First-principles data

r²SCAN predicts that a Ga atom (bonded to 6 O; 3.94 Å from the defect) at an O vacancy holding one H (charge +1; as H on metal; the missing O was bonded to 3 In and 1 Ga; nearest metals Ga at 1.9 Å, In at 2.2 Å, In at 2.5 Å, In at 2.8 Å and In at 3.2 Å) in amorphous In-Ga oxide (In:Ga = 1:1) (remark: such values missed their lab check; a learned potential made the glass) has a C_Q(⁷¹Ga) of -15.0 MHz and an electric field gradient asymmetry parameter of 0.56.
optB88-vdW//rev-vdW-DF2 gives the HfSi(210) surface step from Si2H6* + I* to SiH3SiH2* + HI* (reaction on the Si-terminated slab, bulk cell b < c < a) (remark: the same calculation in rev-vdW-DF2 missed its lab check) an E_a relative to separately adsorbed reactants of 1.46 eV.
ωB97X-D3(BJ) predicts that gaseous Mo(CO)4(CNMe)⁺ (doublet, cation of: tetracarbonyl(methyl isocyanide)molybdenum) has a max. Hirshfeld spin population per carbonyl ligand of 0.12 and a Hirshfeld spin population on the methyl isocyanide ligand of 0.06.
HSE06+rVV10 on r2SCAN+rVV10 geometries gives one vanadium atom on an unsupported 1T-SnS2 monolayer with two sulfur vacancies, one on each side, at the closest possible distance (remark: not checked against measurements; may not be converged; a trap on the path costs more to leave; assumes that the spin changes freely) an energy barrier for passing through the monolayer from the landing site of 0.96 eV.